Computed values

With DFT (LDA), we obtain for Mo₂C [Pbcn] a D(E) averaged from about 0.4 eV below to about 0.4 eV above EF of 0.575 states/eV per atom.
With hybrid DFT (HSE06), we obtain for Y3Sc3AsSe5 [Cm] a D(E) averaged from about 0.4 eV below to about 0.4 eV above EF of 0.386 states/eV per atom.
Calculations on TaCo₆Al₅ [Cmmm] with vdW-DF2 yield a D(E) averaged from about 0.4 eV below to about 0.4 eV above EF of 0.537 states/eV per atom, a spin polarization around the Fermi energy of 27.43 % and a max. atomic spin moment ms of 0.440 Bohr magnetons.
With DFT (LDA), we obtain for ScAuAl [P-62c] (+1.6% biaxial strain in the (10-10) plane) a D(E) averaged from about 0.4 eV below to about 0.4 eV above EF of 0.494 states/eV per atom.
With rMS-RPBEl, we obtain for Ag₂SbGaTe₄ [Fmm2] a D(E) averaged from about 0.4 eV below to about 0.4 eV above EF of 0.173 states/eV per atom.
Calculations on CrPd9Au2 [I4/mmm] with DFT (PBEsol) yield a D(E) averaged from about 0.4 eV below to about 0.4 eV above EF of 1.252 states/eV per atom, a spin polarization around the Fermi energy of 22.15 % and a max. atomic spin moment ms of 2.775 Bohr magnetons.
With WC, we obtain for Co5Ga [Cmmm] (no spin) a D(E) averaged from about 0.4 eV below to about 0.4 eV above EF of 1.867 states/eV per atom.
Calculations on In2Al4N3Sb3 [Cm] with DFT (LDA) (remark: doubtful) yield a D(E) averaged from about 0.4 eV below to about 0.4 eV above EF of 0.144 states/eV per atom.
With MS-PBEl, we obtain for PtSbS [P2₁3] (at 6 GPa) a D(E) averaged from about 0.4 eV below to about 0.4 eV above EF of 0.399 states/eV per atom.
With DFT (LDA), we obtain for ScCo₂C [P6₂22] (at 2.5 GPa) a D(E) averaged from about 0.4 eV below to about 0.4 eV above EF of 0.880 states/eV per atom.
With HSE06+D3(BJ), we obtain for C20H10N4Se2 [P-1] a D(E) averaged from about 0.4 eV below to about 0.4 eV above EF of 0.056 states/eV per atom.
Calculations on Pd₉CuSn₂ [P4/mmm] (+2% uniaxial strain along [110]) with DFT (PBEsol) yield a D(E) averaged from about 0.4 eV below to about 0.4 eV above EF of 0.790 states/eV per atom, an energy relative to the unstrained structure of 1.973 meV per atom and a uniaxial tensile stress (negative in compression) of 2.109 GPa.
With LDA (VWN), we obtain for CrPt₁₂Zn₃ [P4/mmm] (-0.5% biaxial strain in the (001) plane) a D(E) averaged from about 0.4 eV below to about 0.4 eV above EF of 0.844 states/eV per atom, a spin polarization around the Fermi energy of 17.01 % and a max. atomic spin moment ms of 2.187 Bohr magnetons.
Calculations on BiO2 [P42/mnm] (started as rutile) with optB88-vdW yield a D(E) averaged from about 0.4 eV below to about 0.4 eV above EF of 0.386 states/eV per atom.
With DFT (r2SCAN), we obtain for Cr3CP [Cmcm] (spins ferromagnetic) (remark: doubtful: it relaxed to a cell whose proportions differ from the given one's by over 8%) a D(E) averaged from about 0.4 eV below to about 0.4 eV above EF of 0.706 states/eV per atom, a spin polarization around the Fermi energy of 36.79 % and a max. atomic spin moment ms of 1.981 Bohr magnetons.
With optB86b-vdW, we obtain for HfRhP [Pnma] a D(E) averaged from about 0.4 eV below to about 0.4 eV above EF of 0.226 states/eV per atom.
Calculations on NpCu₄Al₈ [I4/mmm] (+4.5% biaxial strain in the (001) plane) with DFT (r2SCAN) yield a D(E) averaged from about 0.4 eV below to about 0.4 eV above EF of 0.455 states/eV per atom, a spin polarization around the Fermi energy of 36.94 %, an energy relative to the unstrained structure of 44.12 meV per atom and a mean biaxial stress (tension positive) of 9.273 GPa.
With DFT (LDA), we obtain for CuPbF₆ [R3̄] a D(E) averaged from about 0.4 eV below to about 0.4 eV above EF of 0.302 states/eV per atom, a spin polarization around the Fermi energy of -90.43 % and a max. atomic spin moment ms of 0.712 Bohr magnetons.
With DFT (r2SCAN), we obtain for Nb₂GaSn₃ [Fdd2] (on the lattice of Nb2Sn3Pb) a D(E) averaged from about 0.4 eV below to about 0.4 eV above EF of 0.477 states/eV per atom.
With DFT (r2SCAN), we obtain for Sr₈CuN₄ [R3̄m] a D(E) averaged from about 0.4 eV below to about 0.4 eV above EF of 0.249 states/eV per atom.
Calculations on PtZr3Se6Te2 [P3m1] (at 4.5 GPa) with optB88-vdW yield a D(E) averaged from about 0.4 eV below to about 0.4 eV above EF of 0.275 states/eV per atom.
With DFT (PBEsol), we obtain for NiSiP₂ [P4̄m2] (P-4m2 order) a D(E) averaged from about 0.4 eV below to about 0.4 eV above EF of 0.397 states/eV per atom.
With DFT (r2SCAN), we obtain for CoPt₆Ni₅ [Immm] a D(E) averaged from about 0.4 eV below to about 0.4 eV above EF of 0.978 states/eV per atom, a spin polarization around the Fermi energy of -58.85 % and a max. atomic spin moment ms of 2.201 Bohr magnetons.
With HSE12s, we obtain for ordered Sr₁.₅Ca₁.₅Si₅ [C2] a D(E) averaged from about 0.4 eV below to about 0.4 eV above EF of 0.317 states/eV per atom.
With DFT (PBEsol), we obtain for Cu₂HgPbS₃Se [P1] (P1 order with 50% unlike pairs) a D(E) averaged from about 0.4 eV below to about 0.4 eV above EF of 0.397 states/eV per atom and an E − E(Cm ordering) of 1.000 meV per atom.
With HISS+SOC, we obtain for Nb8Ni3Pt [C2/m] a D(E) averaged from about 0.4 eV below to about 0.4 eV above EF of 0.600 states/eV per atom.
With DFT (PBEsol), we obtain for NbPdSi [Pnma] (+2% biaxial strain in the (001) plane, other dimensions held) a D(E) averaged from about 0.4 eV below to about 0.4 eV above EF of 0.581 states/eV per atom, an energy relative to the unstrained structure of 16.78 meV per atom and a mean biaxial stress (tension positive) of 8.622 GPa.
With DFT (r2SCAN), we obtain for RuCo₂Ni₂Si₁₀ [R3m] (+2.4% uniaxial strain along [0001], other dimensions held) a D(E) averaged from about 0.4 eV below to about 0.4 eV above EF of 0.250 states/eV per atom, an energy relative to the unstrained structure of 7.136 meV per atom and a uniaxial tensile stress (negative in compression) of 7.384 GPa.
Calculations on Ti3VO8 [C222] (-1.5% biaxial strain in the (100) plane) with DFT (r2SCAN) (remark: doubtful: the cells may be in different spin or electronic states, so their differences needn't come from the stated change) yield a D(E) averaged from about 0.4 eV below to about 0.4 eV above EF of 0.229 states/eV per atom, a spin polarization around the Fermi energy of 98.67 %, a max. atomic spin moment ms of 0.948 Bohr magnetons and an energy relative to the unstrained structure of 10.12 meV per atom.
With r2SCAN+rVV10, we obtain for Ir₂RhCu₂₁ [P2/m] a D(E) averaged from about 0.4 eV below to about 0.4 eV above EF of 0.475 states/eV per atom.
With DFT (PBEsol), we obtain for TiCo₆Ge₆ [P6/mmm] (-2.25% uniaxial strain along [0001], other dimensions held) a D(E) averaged from about 0.4 eV below to about 0.4 eV above EF of 0.716 states/eV per atom, an energy relative to the unstrained structure of 8.770 meV per atom and a uniaxial tensile stress (negative in compression) of -10.46 GPa.
With DFT (LDA), we obtain for NbSn₄S₈Se₂ [P3m1] (+4.5% shear strain between [11-20] and [0001]) a D(E) averaged from about 0.4 eV below to about 0.4 eV above EF of 0.177 states/eV per atom.